With r2SCAN+rVV10, we obtain for a Si atom (in C6H16NSi; bonded to 2 H and N, and to O of the surface) of reacted SiH3(NiPr2) (split into C6H16NSi (on O) and H (on Si)) on dried amorphous SiO2, with strained, exposed Si and 1.4 free OH per nm² (coverage 0.69 per nm²) (remark: one small patch, and a learned potential made the glass; the surface is metastable, as it has a lower form; other products may be lower) a d_min(Si–H) of 1.48 Å, a longest Si-H bond distance of 1.50 Å, an internuclear distance of the silicon-nitrogen bond of 1.69 Å, a Si(adsorbate)-O(surface) bond distance of 1.64 Å and a height above the topmost non-hydrogen atom of the adsorbate-free surface of -0.2 Å. Calculations on the Σ5 (210)[001] symmetric tilt grain boundary in rock-salt TaC with DFT (r2SCAN) (remark: not checked against measurements) yield a separation work with plain, relaxed crystal surfaces as the final state of 3.35 J/m^2 and a bulk cleavage energy on the grain boundary planes of 5.16 J/m^2. With HSE06 on r2SCAN geometries, we obtain for an O atom (bonded to 2 In and 2 Zn; 3.28 Å from the defect) at an O vacancy (charge 0; the missing O was bonded to 1 In and 3 Zn; nearest metals Zn at 1.8 Å, Zn at 1.8 Å, Zn at 1.8 Å, In at 2.2 Å and Zn at 3.1 Å) in a-In-Zn-O (cation ratio In:Zn = 1:3) (remark: such values missed their lab check; a learned potential made the glass; includes a lasting rearrangement of the glass) a ¹⁷O quadrupolar coupling constant C_Q of 1.70 MHz. With optB88-vdW//rev-vdW-DF2, we obtain for the NH3* + Cl* → NH2* + HCl* step on the (111) surface of Ir (remark: not checked against measurements) a ΔE of reaction with adsorbates at infinite separation of 1.44 eV. Calculations on a pair of neutral In and Te atoms in vacuum (lowest electronic state found, relative to the separated-atom limit) with scalar-relativistic ωB97M-V (remark: not checked against measurements) yield a potential energy of interaction with the atoms 0.8 Å apart of 727.4 eV, a potential energy of interaction with the atoms 0.9 Å apart of 465.3 eV, a potential energy of interaction with the atoms 1 Å apart of 295.1 eV, a potential energy of interaction with the atoms 1.1 Å apart of 187.5 eV, a potential energy of interaction with the atoms 1.2 Å apart of 120.2 eV and a potential energy of interaction with the atoms 1.3 Å apart of 78.00 eV. Calculations on a slab model of the orthorhombic Pca21 Hf0.5Zr0.5O2 (001) surface (free-standing, 6 cation layers) ([001] polar axis, alternating Hf/Zr cation planes, F⁻ adsorption on the positive face and F-for-O substitution on the negative face, 1 of each per 53 Å² (1×2) cell) with r2SCAN+rVV10 (remark: not checked against measurements; includes the effect of the field from its faces' net charge; rough, as the bare film leaves this phase) yield a total-energy change from the pristine slab per charge pair introduced at the surfaces, with HF as reactant and H2O as product (negative = exothermic) of -1.325 eV. With ωB97M-V//ωB97X-D3(BJ), we obtain for the gas-phase fragmentation of precursor ion [SiF2(NH3)]⁻ (a loose complex) to product ion [SiF2]⁻ by neutral loss of NH3 (remark: not checked against measurements; the ion is at best metastable; a dipole-bound anion wouldn't show in this basis) a dissociation energy at 0 K of 0.25 eV. With BEEF-vdW on rev-vdW-DF2 geometries, we obtain for an ordered monolayer of the phosphonic acid C10H6F17O3P (R-PO(OH)2 → RPO3H* + ½ H2, R = 1H,1H,2H,2H-perfluorodecyl) on unmodified silver (111) (remark: this kind of calculation missed its lab check) a SAM packing density with the lowest energy per adsorbate (2.32 vs 2.78 vs 3.47) of 2.78 molecules/nm². With PBE0-D3(BJ)/SMD//B3LYP-D4, we obtain for the aqueous-phase reaction of H2O with Si(OH)3-SiH3 (Si cluster model) that breaks the Si-Si bond (no further explicit waters, etchant at 1 mol/L, direct path with no adduct) (remark: this method missed its lab check) a Gibbs free energy of the reactant complex relative to the separated reactants at 25 °C of 4.8 kJ mol⁻¹, a Gibbs energy of the transition state relative to the separated reactants (Si-O forms, Si-Si breaks and H transfer, 25 °C) of 148.5 kJ/mol and a Gibbs free energy of the product complex relative to the separated reactants at 25 °C of -82.9 kJ mol⁻¹. Calculations on the gas-phase dissociative electron attachment e⁻ + BH(OEt) → B(OEt)⁻ (as loosely held pieces) + H with r2SCAN-D4//ωB97X-D3(BJ) (remark: not checked against measurements) yield a 0 K thermochemical threshold energy of 1.58 eV. With rev-vdW-DF2, we obtain for splitting of CHCHCCHCH* into CHCHCCH* + CH* on the mixed cobalt/silicon-terminated CoSi2(110) surface (remark: this method missed its lab check) an Ea from the adsorbed reactant of 1.81 eV. Calculations on a rhodium vacancy defect (Vac(Rh)) in Rh2Si (Pnma) with PBEsol + transition-state theory with r2SCAN vibrations (remark: the same calculation in r2SCAN missed its lab check on diffusion in compounds) yield a log10 of the defect diffusion coefficient along the a axis in cm²/s at 300 °C of -16.1. Calculations on the sublimation 1/3 In3(C2H6Sb)3(Me)6(s) → InC4H12Sb(g) (C2H6Sb has SMILES [CH3][Sb-][CH3]) (molecular crystal, space group P21/c, 4 formula units per primitive cell) with rev-vdW-DF2 (remark: this method missed its lab check on differences between like compounds; this functional's sublimation energies depend on the pseudopotentials) yield a static sublimation energy without vibrational contributions of 132.3 kJ mol⁻¹ and a latent heat of sublimation at 298 K of 125.2 kJ mol⁻¹. With hybrid DFT (HSE06), we obtain for interstitial molecular O2 in low-density amorphous InGaZnO4 (ρ = 5.53 g/cm³) (next to a void, where at charge 0 it settles as molecular O2 in the triplet state, both O atoms lacking bonds to metal cations) (remark: a learned potential made the glass; not checked against measurements, and a related check on crystals missed; one site in one model; includes a lasting rearrangement of the glass) a trap depth Ec − Et (0/-1) of 0.47 eV and a trap depth Ec − Et (-1/-2) of 0.65 eV. With rev-vdW-DF2, we obtain for adsorbed Mo(CH3NCH2) on Si-terminated tetragonal MoSi2(112) a d_max(C-N) within the adsorbate of 1.47 Å. With B2GP-PLYP-D3(BJ)//ωB97X-D3(BJ), we obtain for the gas-phase ion-pair formation e⁻ + THF → C4H7O⁺ (SMILES [CH]1CCCO1) + H⁻ + e⁻ (parent molecule: tetrahydrofuran) (remark: not checked against measurements) a 0 K thermochemical threshold energy of 9.49 eV. With r2SCAN+rVV10//rev-vdW-DF2, we obtain for scission of SiCl3CH3* into SiCl2CH3* and Cl* on the (011) face of PtSi terminated by Si (axes b < a < c) (remark: the same calculation in rev-vdW-DF2 missed its lab check) an Ea from the adsorbed reactant of 0.66 eV and an apparent activation energy relative to the gas-phase reactant of 0.21 eV. With scalar-relativistic CCSD(T), we obtain for a pair of neutral As and Tc atoms in vacuum (lowest state found, head-on (180° c.m. scattering), c.m. energies) (remark: not checked against measurements) a distance of closest approach r0 at E = 3000 eV of 0.4501 Å. Calculations on the surface reaction [Rh(CH3C(O)CHC(CH2)O)(acac)]_ad → [Rh(acac)]_ad + [CH3C(O)CHC(CH2)O]_ad on the (111) facet of Rh (acac: acetylacetonate) with harmonic transition-state theory on r2SCAN+rVV10//rev-vdW-DF2 (remark: the same calculation in rev-vdW-DF2 missed its lab check on barriers; DFT didn't follow the whole path; the slab's lower magnetic state isn't used) yield a lg(k_fwd/s⁻¹) at 200 °C of -0.5, a lg(k_fwd/s⁻¹) at 300 °C of 2.1, a lg(k_fwd/s⁻¹) at 400 °C of 3.8 and a log10 of the backward rate constant in site⁻¹ s⁻¹ at 300 °C and unit coverages of 9.3. Calculations on nitrogen incorporated in place of oxygen in an amorphous In-Zn-O network (In-to-Zn ratio of 2 to 1) (on a threefold-coordinated O site with In neighbors at 2.04, 2.05 and 2.11 Å in the pristine host) with DD-PBE0 (remark: a learned potential made the glass; not checked against measurements, and a related check on crystals missed; a single hole may be bound too weakly; one site in one model; includes a lasting rearrangement of the glass) yield a trap depth Ec − Et (+1/0) of 0.97 eV and a trap level Et − Ev (+1/0) of 1.57 eV. Calculations on a suspended (0001)-oriented film, 0.8 nm in thickness, of molybdenum phosphide (MoP) (P-6m2) (5 atomic layers thick, Mo-terminated top and bottom, top side covered with 5.5 ordered N adatoms per nm²) with RPBE on rescaled r2SCAN geometries (remark: this method missed its lab check on elements' work functions) yield an average work function of the top and bottom surfaces of 4.26 eV. Calculations on LuSi (Cmcm) (stoichiometric crystal) with r2SCAN + transition-state theory with r2SCAN vibrations (remark: this method missed its lab check on diffusion in compounds; a lower path may exist) yield an Arrhenius activation energy of the b-axis mass-transport diffusion coefficient of complete formula units (not a tracer coefficient) at 300 °C of 5.08 eV, a log10 of the mass-transport (not tracer) diffusion coefficient of whole formula units in cm²/s at 100 °C along the b axis of -67.7, a log10 of the mass-transport (not tracer) diffusion coefficient of whole formula units in cm²/s at 300 °C along the b axis of -43.7, a log10 of the mass-transport (not tracer) diffusion coefficient of whole formula units in cm²/s at 400 °C along the b axis of -37.1, a D0,b(formula unit), net transport, not tracer of 8 cm²/s and a b-axis activation volume for net diffusive transport of whole formula units (not tracer diffusion) of 1.51 atomic volumes. With HSE06 on r2SCAN geometries, we obtain for an O atom (bonded to 3 In and 1 Zn; 2.84 Å from the defect) at an O vacancy (charge +2; the missing O was bonded to 3 In and 1 Zn; nearest metals Zn at 2.1 Å, In at 2.2 Å, In at 2.3 Å, In at 2.3 Å and Ga at 3.4 Å) in amorphous InGaZnO_x (In/Ga/Zn molar ratio 10/1/1) (remark: such values missed their lab check; a learned potential made the glass) a ¹⁷O quadrupolar coupling constant C_Q of 1.66 MHz. Calculations on iridium-on-aluminum-site plus aluminum monovacancy pair in Al3Ir (P6_3/mmc) with RPBE (remark: the same calculation in r2SCAN missed its lab check on diffusion in compounds; a lower path may exist; a lower form of the defect may exist; the crystal distorts easily, so it may depend on the cell) yield a basal-plane migration energy of 0.94 eV, a migration energy in the basal plane, referenced to the lowest-energy metastable state on the migration path of 0.50 eV and a migration barrier along c of 2.14 eV. With r2SCAN-D4//ωB97X-D3(BJ), we obtain for the gas-phase dissociative electron attachment e⁻ + InMe2(NiPr2) → InMe2⁻ + NiPr2 (remark: not checked against measurements) a 0 K thermochemical threshold energy of 1.21 eV. Calculations on the reaction Al(CH3CH(CH2)CH3)3F* → Al(CH3CH(CH2)CH3)2F* + CH3CH(CH2)CH3* on Al/Ir-terminated IrAl(110) with r2SCAN+rVV10//rev-vdW-DF2 (remark: this method puts whole depositions too far uphill; a bond is so stretched that an adsorbate may be little more than its pieces) yield a ΔE of reaction with adsorbates at infinite separation of -1.35 eV. With DD-PBE0 on HSE06 geometries, we obtain for substitutional carbon complexed with substitutional zinc (C(Si)–Zn(Si)) in c-silicon (charge -1, spin 1/2, about Cs symmetry, nucleus: Si with 4 Si at 2.36 to 2.38 Å, 3.9 Å from the atom with the most spin, mean of 2 alike) (remark: the isotropic part lacks core polarization) a Fermi-contact hyperfine coupling a for silicon-29 of -15.6 MHz and an anisotropic ²⁹Si hyperfine constant b (A∥ = a + 2b) of -4.42 MHz. Calculations on gaseous RhBr(CO)⁻ (doublet, anion of: bromo(carbonyl)rhodium) with ωB97X-D3(BJ) yield a net Hirshfeld charge on the Rh atom of -0.11 e, a net Hirshfeld charge on the Br atom of -0.54 e, a net Hirshfeld charge on coordinated CO of -0.35 e, a Rh Hirshfeld spin population of 1.05, a Br Hirshfeld spin population of 0.01 and a spin population (Hirshfeld) of coordinated CO of -0.06. With DFT (r2SCAN), we obtain for manganese substituted for silicon at the (011) twin boundary in MnP-structured NiSi (0.66 nm² per solute atom) (remark: not checked against measurements) a segregation energy at the most stable site, relative to a substitutional site in bulk NiSi (negative = favorable segregation) of 0.13 eV. Calculations on the initial uptake of isopropoxodimethylaluminium after the inhibitor bis(dimethylamino)dimethylsilane (100 Pa; a full layer wherever it stays) on bare Cu(111) versus amorphous SiO2 with 4.1 OH per nm² (precursor at 10 Pa) with transition-state theory on optB88-vdW//r2SCAN+rVV10 (no better than guessing on published processes) (remark: r2SCAN+rVV10 missed its lab check on sticking probabilities; first steps on ideal surfaces, not a film's selectivity; one patch of a glass that a learned potential made; the reference surface relaxed to a lower form; the slab has a lower form; this approach missed its lab check on selectivity; uptake on Cu(111) may be too high; uptake on SiO2 is rough) yield a log10 of the uptake rate ratio of Cu(111) to SiO2 at 150 °C of 0.0 and a log10 of the uptake rate ratio of Cu(111) to SiO2 at 250 °C of 0.1. Calculations on migration of the Mg(Mo)–Vac(Mo) pair in bcc molybdenum (path: the lowest for long-range travel) with DFT-PBEsol (remark: a rival form or path lies close; this method missed its lab check) yield a lowest eigenvalue of the saddle-point elastic dipole tensor relative to the orientation-averaged ground state (positive for lattice expansion) of -4.2 eV, a middle principal value of the elastic dipole difference between the transition state and the orientational average of the ground state, positive for expansion of 0.5 eV and a largest principal value of the saddle-point elastic dipole tensor relative to the orientationally averaged ground-state dipole tensor (positive for lattice expansion) of 3.1 eV. Calculations on gaseous GaMe2(OiPr) (name: isopropoxodimethylgallium) with ωB97M-V without VV10//ωB97X-D3(BJ) yield a total dipole moment of 1.55 D.